Computed values

vitreous HfO2, one Ar atom
functional: r²SCAN on r²SCAN+rVV10 geometries
remark: not checked against measurements; a learned potential made the glass
solution energy at the lowest site (from the free gas, negative if bound, median over 5 cells): 1.93 eV

gas-phase dissociative ionization e⁻ + RhCp(CO)(N2) → RhCp(N2) + CO⁺ + 2 e⁻
functional: r²SCAN-D4//ωB97X-D3(BJ)
remark: not checked against measurements; a ground state's spin is unsure
thermochemical threshold energy at 0 K: 16.27 eV

tetragonal (P42/nmc) Hf0.5Zr0.5O2 with Gd on 6.25% of the cation sites and compensating vacancies on 1.56% of the O sites, clamped to the polar phase's (111) plane at -2% biaxial strain, in its own lowest orientation, one quasi-random Hf15Zr15Gd2O63 cell
functional: r²SCAN+rVV10
remark: the tetragonal cell is distorted, and is tetragonal only on average
mean Bader charge of Gd: 2.22 e
mean Bader charge of Hf: 2.72 e
mean Bader charge of Zr: 2.69 e
mean Bader charge of O: -1.36 e

reaction Ir(chd)* → Ir* + chd* on Ir(111), chd: 1,3-cyclohexadiene
functional: optB88-vdW//rev-vdW-DF2
remark: the same calculation in rev-vdW-DF2 missed its lab check; DFT didn't follow the whole path
activation barrier from the adsorbed reactant: 1.18 eV

t-ZrO2 (001) slab in vacuum (P42/nmc, 6 cation layers), indexed on a 3.6 × 3.6 × 5.2 Å cell, with 1 × (O replaced by NH) on each face per 26 Å² cell
functional: LDA on r²SCAN+rVV10 geometries
remark: not checked against measurements; sensitive to the arrangement of H
magnitude of the difference between its faces' vacuum levels: 0.00 eV

α-cristobalite SiO2(101) terminated by 4.9 non-geminal single silanol groups per nm², reaction O-Mg(C5H5)* + NH3 → O-Mg(NH2)* + CpH (co-reactant's ligand exchange; following O-H* + MgCp2 → O-Mg(C5H5)* + CpH; the grafted Mg is bonded to one O and one OH of the surface), 1.63 nm² cell
functional: HSE06-D3(BJ)//r²SCAN+rVV10
remark: r2SCAN+rVV10 missed its lab check on barriers
activation barrier (from the adsorbed state): 1.45 eV
transition-state energy (relative to the separated reactants): 0.37 eV

Sc3SnC [Pm-3m], r2SCAN structure
functional: LAK + Boltzmann transport with a constant mean free path
remark: the same calculation in r2SCAN missed its lab check
ordinary weak-field Hall coefficient at 295 K (negative if electron-like): -3.80 ×10⁻¹⁰ m³/C

gas-phase reaction cyclo[CH2CH2CH2CHCH] → cyclo[CH2CHCH2CHCH] + H
functional: CCSD(T)//PBE0-D3(BJ)
remark: not checked against measurements
reaction enthalpy at 298 K: 404.1 kJ/mol

isolated neutral Cl–Cu diatomic system, lowest electronic state found, relative to the separate atoms
functional: scalar-relativistic CCSD(T)
remark: not checked against measurements
interaction energy (1.1 Å apart): 37.11 eV
interaction energy (1.2 Å apart): 22.46 eV
interaction energy (1.3 Å apart): 12.74 eV
interaction energy (1.4 Å apart): 6.310 eV
interaction energy (1.5 Å apart): 2.139 eV
interaction energy (1.6 Å apart): -0.499 eV

amorphous In-Ga-Zn oxide (In:Ga:Zn = 5:1:6), O atom (of a hydroxyl; neighbours Zn at 2.02 Å (which has 4 O), In at 2.13 Å (5 O), In at 2.52 Å (6 O); H at 1.014 Å; 1.01 Å from the defect) at interstitial H (charge +1; as a hydroxyl; nearest metals Zn at 2.5 Å, In at 2.5 Å, Ga at 2.6 Å, Zn at 2.7 Å and Zn at 3.0 Å)
functional: DFT-r2SCAN
remark: such values missed their lab check; a learned potential made the glass; includes a lasting rearrangement of the glass; the sign means little, as η is near 1
quadrupole coupling C_Q of ¹⁷O: 3.31 MHz
field-gradient asymmetry η: 0.98

In-Ga-O in the amorphous phase (In:Ga at. ratio 1:2), H atom (neighbours Ga at 1.53 Å (which has 3 O), Ga at 2.08 Å (5 O); nearest O at 2.26 and 2.42 Å) at interstitial H (charge -1; as H on metal; nearest metals Ga at 1.5 Å, Ga at 2.1 Å, In at 2.8 Å, Ga at 2.8 Å and In at 2.9 Å)
functional: LAK on r²SCAN geometries
remark: such values missed their lab check, which had only other elements; a learned potential made the glass; usually not the lowest form at this charge
quadrupole coupling C_Q of ²H: 0.093 MHz
field-gradient asymmetry η: 0.14

Al5Mo [R-3c, #167]
functional: DFT-r2SCAN
lattice constant a (hexagonal axes): 4.904 Å
lattice constant c (hexagonal axes): 26.212 Å

Cl_O in low-density a-InGaZnO4 (4.75 g/cm³), at an O site originally bonded to Zn at 2.06 Å, In at 2.07 Å, In at 2.09 Å
functional: DFT-HSE06
remark: a learned potential made the glass; not checked against measurements; one site in one model; the ion has left its site, so it's more like an interstitial near a neutral vacancy
transition level below conduction band (+1/-1): 0.04 eV

Ru monomer on a monolayer of Ni strained pseudomorphically to Cu(111)
functional: RPBE
remark: not checked against measurements; the added element's arrangement is assumed
hopping diffusion barrier in the easiest direction: 0.100 eV

α-SnO [P4/nmm], Y on Sn's site next to interstitial H, charge 0, C4v symmetry
functional: RPBE at r²SCAN's lattice
bond length H-Y (at the defect): 2.064 Å

isolated neutral Ca–Br diatomic system, lowest electronic state found, the interaction energy over the bare nuclei's repulsion
functional: scalar-relativistic r²SCAN
remark: not checked against measurements
screening function (1.2 Å apart): 0.00690
screening function (1.3 Å apart): 0.00516
screening function (1.4 Å apart): 0.00380
screening function (1.5 Å apart): 0.00269
screening function (1.6 Å apart): 0.00180
screening function (1.8 Å apart): 0.000533

Cl⁺ fragment ion production via e⁻ + HfCl3Br → HfCl2Br + Cl⁺ + 2e⁻ in the gas phase
functional: r²SCAN-D4//ωB97X-D3(BJ)
remark: not checked against measurements
thermochemical threshold energy at 0 K: 18.27 eV

wurtzite AlN doped with Sc (41.7% of all cation sites), with the dopants restricted to alternating c-planes, stress-free, Al28Sc20N48 cell, uniform polarization reversal through the layered hexagonal structure
functional: HSE06 on r²SCAN+rVV10 geometries
calculated band gap (at the transition state): 3.38 eV

W(CH3)Cl4(ads) on W(110)
functional: rev-vdW-DF2
net Bader charge on the adsorbate: -1.35 e
work function change on adsorption (one adsorbate per 1.14 nm²): -0.01 eV
highest harmonic wavenumber of the adsorbate: 3021 cm-1

isolated Zr atom on free-standing Stone-Wales-defected graphene, at the transition state for passing through
functional: r²SCAN+rVV10
remark: the atom heals the defect; the spin state depends on the k-mesh
Hirshfeld moment of Zr: 0.00 μB
net spin moment: 1.03 μB

the first intermediate in the aqueous cleavage of the Si-N bond of Si(OH)2-NH in the ring Si(OH)2NH(SiH2NH)2 (a cluster model of silicon nitride) by H3PO4, 3 further explicit waters, etchant at 1 mol/L, associative path; at this point: adduct
functional: ωB97M-V/SMD//B3LYP-D4
Si-N Wiberg bond order (bond to the leaving group): 0.74
intrinsic atomic orbital charge on the central Si: 1.80 e
intrinsic atomic orbital charge on the leaving N: -1.19 e

polar orthorhombic (Pca21) ZrO2 with Mg on 3.12% of the cation sites and compensating vacancies on 1.56% of the O sites, (111) film at +2% biaxial strain, one quasi-random Zr31MgO63 cell, uniform polarization reversal with oxygen crossing the cation planes, through Pbcm
functional: DFT-r2SCAN
remark: the same calculation in r2SCAN+rVV10 missed its lab check; real films switch at far lower fields
intrinsic coercive field from the path's steepest slope (forward): 15.5 MV/cm
intrinsic coercive field from the path's steepest slope (backward): 14.6 MV/cm

unimolecular decomposition of CHF2CF2CH2F(g) to CHF2CFCH2F(g) and F(g), parent molecule: 1,1,2,2,3-pentafluoropropane
functional: r²SCAN-D4//ωB97X-D3(BJ)
remark: not checked against measurements
bond dissociation energy at 0 K: 4.86 eV

interstitial hydrogen close to the interface of m-ZrO2(001) with amorphous SiO2, 0.9 Å into the amorphous SiO2 from interface 1, bonded to 1 O at charge +1, bonded to 1 Si at charge -1
functional: DFT-r2SCAN
remark: one site in one model; shallow levels aren't counted; includes a wider rearrangement of the stack; its depth differs with its charge
stable charge with the Fermi level at the VBM of monoclinic ZrO2: 1 e
stable charge with the Fermi level at the CBM of monoclinic ZrO2: -1 e

scission of surface-bound CNH2 into surface-bound NH2 and a carbon adatom on the Co/Si termination of CoSi(100)
functional: optB88-vdW//rev-vdW-DF2
remark: not checked against measurements; the surface itself rearranges
reaction energy (each species adsorbed separately): -0.03 eV

aqueous cleavage of the Si-Si bond of Si(OH)3-SiH2BH3⁻ (a cluster model of boron-doped silicon) by HF, 3 further explicit waters, etchant at 1 mol/L, associative path
functional: PBE0-D3(BJ)/SMD//B3LYP-D4
remark: this method missed its lab check; the change with temperature is unreliable
log10 of the Eyring rate per bond in s⁻¹ (80 °C, 1 mol/L of etchant): -13.5

isolated neutral Sc–Nb diatomic system, lowest electronic state found, spin-unrestricted
functional: scalar-relativistic r²SCAN
expectation value of S² (0.25 Å apart): 2.45
expectation value of S² (0.3 Å apart): 6.01
expectation value of S² (0.35 Å apart): 6.01
expectation value of S² (0.4 Å apart): 6.01
expectation value of S² (0.45 Å apart): 2.01
expectation value of S² (0.5 Å apart): 0.00

clean Co(0001), ordered monolayer of the carboxylic acid C12H24O2 (R-COOH → RCOO* + ½ H2, R = undecyl), 4.76 molecules per nm², 1 per cell
functional: r²SCAN+rVV10 on rev-vdW-DF2 geometries
remark: not checked against measurements
reaction energy per molecule (from the uncoated surface and the gas, negative if favourable): -1.96 eV
work function of the uncoated surface: 5.12 eV

WS2/MoS2/WS2 sandwich structure in the AbA/BcB/CaC configuration (bottom/middle/top), sites lettered from the bottom, anions in capitals, strained to a common lattice
functional: rev-vdW-DF2 with spin-orbit coupling
remark: not checked against measurements
share of the conduction band minimum on layer 2 from the bottom: 58 %
share of the conduction band minimum on layer 3 from the bottom: 12 %

the gas-phase dissociative ionization e⁻ + Zr(NMe2)3 → Zr(NMe2)2⁺ + NMe2 + 2 e⁻
functional: r²SCAN-D4//ωB97X-D3(BJ)
remark: not checked against measurements
thermochemical threshold energy at 0 K: 9.14 eV

Ag (silver) [Fm-3m, #225], vacancy-mediated jump of one Mn solute atom into an adjacent vacant Ag site, 2.9 Å jump with fractional vector 0, 0.5, 0.5
functional: DFT-PBEsol
remark: not checked against measurements
energy barrier: 0.65 eV

the aqueous oxidation of the Ge-Si bond of GeH3-SiH3 (a cluster model of SiGe) by HO2⁻, 3 further explicit waters, etchant at 1 mol/L, multistep oxidation
functional: r²SCAN-D4/SMD//B3LYP-D4
remark: this method missed its lab check
Gibbs energy of the reactant complex relative to the separated reactants (25 °C): 27.9 kJ/mol
Gibbs energy of the first transition state relative to the separated reactants (Si-O forms, 25 °C): 30.9 kJ/mol
Gibbs energy of the intermediate relative to the separated reactants (with the bond whole, 25 °C): 14.7 kJ/mol
Gibbs energy of the second transition state relative to the separated reactants (Ge-O forms, Ge-Si breaks, O-O breaks and H transfer, 25 °C): 18.1 kJ/mol
Gibbs energy of the product complex relative to the separated reactants (25 °C): -417.4 kJ/mol